DFT results

Calculations on rhombohedral Pd₄Ag₃Au in R-3m with RPA@r2SCAN yield an energy of mixing from PdAg and PdAu in the R-3m structure of -5.769 meV/atom. Calculations on Pd2AgAu in P2/m with BLYP (remark: doubtful: it includes the strain energy of another functional's geometry) yield an energy of mixing from PdAg and PdAu in the R-3m structure of -16.72 meV/atom.